First-principles data

Formula & Case & Method & Cu-O bond length (central atom to ligand) [angstrom] & Cu-N bond length (central atom to ligand) [angstrom] & IAO atomic charge at the Cu center [e] & Q$_{Bader}$ of the central Cu [e] \\
\hline
gaseous Cu(acac)(N2) & acac: acetylacetonato & PBE0-D3(BJ) & 1.925 & 1.797 & 0.82 & 0.83 \\